Calculations on V_Ga[0] (site 3 of 6) in Ga6P3As2Sb (Pmm2, #25) (24-atom cell, from the pure elements) with r²SCAN yield a defect formation energy of 4.23 eV. With OFR2, we obtain for the Au-Sn compound Au3Sn2 (Fdd2, #43) (remark: doubtful: it includes the strain energy of another functional's geometry) an energy of formation of -0.08 eV/atom. With rVV10, we obtain for In substituting for Sn in ZrSnS2Se2 (C2/m) (1 in 6) a density of states within about 0.4 eV of the Fermi level of 0.365 states/eV per atom. Calculations on the Ca-Mg-Ag compound Ca3Mg7Ag4 (C2/m, #12) with r2SCAN+SOC yield a density of states within about 0.4 eV of the Fermi level of 0.500 states/eV per atom.